First-principles data

At the HSE06 level, the (010) surface of FrPbSb (C2/m) (9.2 Å film) shows a theoretical band gap of 0.17 eV.
At the PBEsol level, the (100) facet of tetragonal Au2Zr (I4/mmm) (slab thickness = 7.1 Å) shows a theoretical band gap of 0.00 eV.
According to HSE06, cubic InPdRhY (F-43m) has a theoretical band gap of 0.00 eV.
According to TASK, the (010) facet of orthorhombic Na3H2I (Immm) (slab thickness = 9.4 Å) (remark: doubtful: the result may have an error that comes from the set-up or the analysis) has a theoretical band gap of 5.10 eV.
According to r2SCAN+rVV10, the (100) surface of Sc2Co2Zn (Immm) (7.9 Å film) has a theoretical band gap of 0.00 eV.
According to optB88-vdW, Hf4TiSSe9 (Cm) has a theoretical band gap of 0.21 eV.
According to HSE06, the (11-20) surface of MgSn4Te5 (R-3m) (6.6 Å film) has a theoretical band gap of 0.28 eV.
According to HSE06, the (100) facet of tetragonal InPd2La2 (P4/mbm) (slab thickness = 11.7 Å) has a theoretical band gap of 0.00 eV.